At the r2SCAN level, Sr4As2O (#107) shows a lowest optical-branch frequency at the BZ center (negative for an imaginary mode) of 50.74 cm^-1, a mean electronic dielectric constant ε∞ of 6.704 and a directionally averaged long-wavelength refractive index of 2.589.